Calculated properties

An O atom (bonded to 3 In; to 4 In without the defect; 1.47 Å from the defect) at an O vacancy (charge +2; the missing O was bonded to 4 In; nearest metals In at 2.2 Å, In at 2.5 Å, In at 2.6 Å, In at 2.7 Å and In at 3.1 Å) in a-InGaZnO (In:Ga:Zn = 3:1:1) was studied in r2SCAN (remark: such values missed their lab check; a learned potential made the glass), where its C_Q(¹⁷O) equals -2.45 MHz and its ηQ equals 0.61.

Within LAK on r2SCAN geometries, an O atom (bonded to 1 In, 1 Ga and 1 Zn; 3.12 Å from the defect) at an O vacancy (charge 0; the missing O was bonded to 1 In, 1 Ga and 1 Zn; nearest metals In at 1.8 Å, Ga at 2.5 Å, Zn at 2.6 Å, Zn at 2.7 Å and In at 3.3 Å) in amorphous In-Ga-Zn oxide (In:Ga:Zn = 3:2:1) (remark: such values missed their lab check; a learned potential made the glass; it may ionize in a larger cell) is found to have a C_Q(¹⁷O) of 5.25 MHz.